DFT-r2SCAN gives Al1 Na1 Se2 (space group I4/mcm, tetragonal) a bulk modulus of 32 GPa.

DFT-r2SCAN gives Ca2AuTaO6 (space group P21/m) a magnetic moment of 0.00 μB per atom.